r²SCAN predicts that HfTaCN (space group P-3m1) has an E<sub>form</sub> of -1.17 eV atom⁻¹.

r²SCAN gives Na2AlTaO5 (space group Cc) a compression modulus of 118 GPa.

G0W0 with spin-orbit coupling gives zinc-blende GeC (space group F-43m) a calculated energy band gap of 2.56 eV.

r²SCAN gives Hf<sub>2</sub>B<sub>2</sub>Bi (space group P-6m2) a theoretical density of 12.86 g/cm³, an energy relative to competing phases of 164 meV atom⁻¹, a cohesive energy per atom of 6.06 eV atom⁻¹ and a Fermi-level density of states of 0.35 per eV per atom.

r²SCAN predicts that TiNbO3 (space group R-3) has an average volume per atom of 11.0 Å3/atom.

r²SCAN+rVV10 gives Hg<sub>2</sub>GeTe<sub>4</sub> (space group P2<sub>1</sub>2<sub>1</sub>2<sub>1</sub>) a calculated Kane energy at the minimum direct band gap of 1.88 eV and a calculated offset of the absorption edge above E<sub>g</sub> of 0.29 eV.

r²SCAN gives ordered CoFe<sub>2</sub>Te<sub>0.5</sub>Se<sub>2.5</sub> (space group P-6m2) a theoretical density of 6.84 g/cm³, an energy relative to competing phases of 153 meV atom⁻¹, a cohesive energy per atom of 3.79 eV atom⁻¹ and a Fermi-level density of states of 0.48 per eV per atom.

HSE06 with spin-orbit coupling where it matters, averaged at 300 K, over all directions predicts that Mg<sub>3</sub>As<sub>2</sub> (space group Fdd2) (carriers: both) has a ⟨m<sub>h</sub>*⟩ (HSE06) of 0.60 mₑ.

r²SCAN predicts that HBO<sub>2</sub> (space group P1) has a max. k_t² of 16.2 %, a maximum longitudinal piezoelectric coefficient d<sub>33</sub> of 8.8 pC/N, a highest longitudinal piezoelectric stress constant of 1.42 C/m², a maximum effective transverse piezoelectric coefficient e<sub>31</sub>,f of 1.95 C/m², a largest g<sub>33</sub> over all crystal orientations of 132.3 mV m/N and a largest ratio of the squared effective piezoelectric coefficient e<sub>31</sub>,f to the absolute permittivity of 58.0 GPa.

r²SCAN+rVV10 gives Mg<sub>19</sub>BeSe<sub>19</sub>S (space group R3m) an average volume per atom of 20.0 Å3/atom.

Boltzmann transport at a constant relaxation time (r²SCAN's bands fitted to HSE06's, with spin-orbit coupling) predicts that ordered PtSn<sub>0.5</sub>Si<sub>0.5</sub>Se (space group R3) (temperature: 900, bands: hse06, doping: 19) has a CRTA Seebeck coefficient α at n<sub>h</sub> = 10¹⁹ cm⁻³ and T = 900 K of 475 μV/K, a conductivity mass of holes (p = 10¹⁹ cm⁻³, T = 900 K) of 0.51 mₑ, a hole Fermi-surface complexity factor (carrier density 10¹⁹ cm⁻³, T = 900 K) of 4.2, a peak thermoelectric power factor (PF) for holes at 900 K with a constant relaxation time of 10 fs of 52.2 μW/(cm K²), a best-axis power factor S²σ at optimal hole doping at 900 K for a relaxation time of 10 fs of 56.0 μW/(cm K²) and a ratio of the maximum p-type power factor along the best axis to the worst-axis power factor at the same carrier concentration and 900 K of 1.1.

r²SCAN predicts that BiVO<sub>4</sub> (space group P2<sub>1</sub>/c) has a shear modulus G of 40 GPa and a Young's modulus of 98 GPa.

HSE06 gives LiPtAsO5 (space group C2/c) a calculated min. direct gap of 4.00 eV.

r²SCAN predicts that fluorite TiO2 (space group Fm-3m) has a shear modulus G of 97 GPa and a Young's modulus of 260 GPa. As measured, TiO2 (rutile, P42/mnm) has a shear modulus of 108.1 GPa. As measured, TiO2 (tetragonal) has a Young's modulus of 283 GPa.

r²SCAN predicts that LaZn10Al2 (space group Fmmm) has a theoretical density of 6.72 g/cm³, an energy relative to competing phases of 46 meV atom⁻¹, a cohesive energy per atom of 2.19 eV atom⁻¹ and a Fermi-level density of states of 0.26 per eV per atom.

r²SCAN gives Cd<sub>2</sub>OTe (space group I-42d) (remark: without scattering by electrons) a κ<sub>lat</sub> along the a axis at 300 K from the phonon Boltzmann equation in r2SCAN of 2.43 W/m-K, a lattice thermal cond. κ<sub>latt</sub> ∥ b (T = 300 K, r2SCAN, Boltzmann eq.) of 2.43 W/m-K, a c-axis κ<sub>lat</sub> at 300 K from first-principles Boltzmann transport (r²SCAN) of 2.34 W/m-K, a κ<sub>L</sub> (avg., isotopically pure, 300 K, r2SCAN-BTE) of 2.43 W/m-K and a κ<sub>L</sub> along the highest-κ direction at 300 K (r2SCAN, BTE) of 2.43 W/m-K.

r²SCAN predicts that ordered Sn<sub>2</sub>SiTe<sub>0.25</sub>Se<sub>1.25</sub>S<sub>2.5</sub> (space group P1) has a calculated energy band gap of 1.98 eV.

r²SCAN gives a (3-1-24) slab of Ir<sub>4</sub>Ge<sub>3</sub>Sb<sub>6</sub>Te<sub>3</sub> (space group R-3) a surface energy per unit area of 1.00 J/m².

HSE06 predicts that HgBeSe<sub>2</sub> (space group I-42d) has a net spin moment of 0.00 μ_B/atom.

HSE06, of the electrons alone, at long wavelengths gives AgCuPa<sub>2</sub>N<sub>4</sub> (space group P-6m2) a birefringence of 0.261 and an index of refraction of 2.692.

r²SCAN predicts that ordered AgInTe<sub>0.5</sub>Se<sub>1.5</sub> (space group C2) has an electron-phonon coupling strength calculated with r2SCAN at a hole concentration of 0.1 per atom of 0.36, an Allen–Dynes log-average phonon frequency (0.1 holes/atom, r2SCAN) of 6.4 meV, a superconducting T<sub>c</sub> from an anisotropic r2SCAN calculation at a hole concentration of 0.1 per atom of 0.1 K and a r2SCAN superconducting transition temperature at a doping of 0.1 holes per atom of 0.1 K.

Boltzmann equation in PET-OMat, on a structure that the potential relaxed and DFT didn't predicts that Li<sub>2</sub>Zn<sub>2</sub>Fe<sub>2</sub>TiO<sub>8</sub> (space group Pbam) (temperature: 300) has a direction-averaged lattice thermal conductivity at 300 K from the phonon BTE with a machine-learning interatomic potential of 6.82 W/m-K, a MLIP-BTE average κ<sub>lat</sub> at 300 K with no isotope scattering of 6.89 W/m-K, an avg. phonon linewidth/frequency (300 K, BTE, ML potential) of 3.00 %, a coherence (tunnelling) conductivity normalised to total κ<sub>L</sub> at 300 K (BTE, MLIP force constants) of 10.00 %, a four-phonon scattering rate normalized to the total rate for heat-carrying phonons at 300 K (BTE with MLP force constants) of 5.0 % and a MLIP-BTE mean free path Λ<sub>50</sub> at 50% thermal conductivity accumulation at 300 K of 43.9 nm.

r²SCAN gives YMg9 (space group Cmmm) a highest zone-centre vibrational wavenumber excluding the longitudinal-optical (LO) shift of 252 1/cm, a frequency of the lowest-lying optical mode of 113 1/cm and a frequency of Y vibrating in phase with its periodic images of 133 1/cm.

r²SCAN gives Sr3Zr2Ti(BO3)6 (space group P-1) a theoretical density of 3.93 g/cm³, an energy relative to competing phases of 8 meV atom⁻¹ and a cohesive energy per atom of 6.79 eV atom⁻¹.